[r2SCAN+U] Mn₃Sr₅O₈ (#22): E_form = -2.55 eV atom⁻¹
[HSE06 hybrid DFT] TaCu₂KSe₄ (#40): calculated energy gap = 2.61 eV